DFT results

GGA-PBE predicts that LiOsPb2O6 (space group Fm-3m) has a unit-cell parameter a of 7.984 Å, a density ρ of 9.236 g/cm3 and a mean nearest-neighbor separation of 2.105 Å.